{"formula": "Zr2BN (001)", "sg": "Cmcm", "case": "slab thickness = 6.4 Å", "xc": "BEEF-vdW", "work function φ [eV]": 3.58}
{"formula": "Ga2GeS", "sg": "I-42d", "xc": "SevenNet-0 (machine-learned potential)", "ΔH_f [eV/atom]": -0.31}